DFT results

formula & symmetry & method & result \\
\hline
ZrRh4Zn2In & P4/mmm & r2SCAN & interband ε2 at 3 eV 17; interband ε2 at 5 eV 9.5 \\
Ba₂In₃GaAl₄ & P4̄m2 & r2SCAN & colour parameter L* 82; CIELAB a* -1; CIE b* -3; metric chroma C*ab 3 \\
MgMn₂Te₄ & Fd3̄m & r²SCAN + spin-orbit coupling & orbital magnetic moment of magnesium with spins along the a axis 0.002 μ_B; orbital magnetic moment of manganese with spins along the a axis 0.035 μ_B; orbital magnetic moment of tellurium with spins along the a axis 0.023 μ_B \\
Rb2SbO(OH)5 & P-1 & r2SCAN & average partial charge on rubidium by Bader partitioning 0.87 e; average partial charge on antimony by Bader partitioning 3.05 e; average partial charge on oxygen by Bader partitioning -1.30 e; average partial charge on hydrogen by Bader partitioning 0.60 e \\
Sc₆TiRh₅ & Cmmm & r2SCAN & formation enthalpy -0.83 eV atom⁻¹ \\
Ti4O5 & I4/m & r²SCAN+U & B0 180 GPa \\
Ba₂Zn₂In & Cmmm & r2SCAN & magnitude of e²qQ/h at the Zn site 15.2 MHz; highest ν_NQR(Zn) 4.24 MHz; Vzz(In) -2.05 ×10²¹ V/m²; EFG asymmetry parameter η at the In site 0.23; magnitude of e²qQ/h at the In site 38.3 MHz; highest ν_NQR(In) 6.36 MHz \\
Eu₂Sc₂Sn₂O & I4/mmm & r2SCAN & ε1 at 633 nm 4.4; optical dielectric constant (imaginary part, 633 nm) 13 \\